{"formula": "Se5S", "sg": "C2/c", "case": "temperature: 600, bands: hse06, carriers: electrons, doping: 19", "xc": "strained cells' stresses (r²SCAN+rVV10)", "longitudinal modulus M passed to AMSET [GPa]": 29}
{"formula": "diyttrium tritelluride", "sg": "Immm", "case": "temperature: 300, bands: hse06, carriers: electrons, doping: 19", "xc": "strained cells' stresses (r²SCAN+rVV10)", "longitudinal modulus M passed to AMSET [GPa]": 65}
{"formula": "ordered SnTe0.2S0.8", "sg": "Cc", "case": "temperature: 600, bands: hse06, carriers: holes, doping: 19", "xc": "strained cells' stresses (r²SCAN)", "longitudinal modulus M passed to AMSET [GPa]": 37}
{"formula": "Cu2SiTe3", "sg": "Cc", "case": "temperature: 900, bands: hse06, carriers: holes, doping: 19", "xc": "strained cells' stresses (r²SCAN)", "longitudinal modulus M passed to AMSET [GPa]": 96}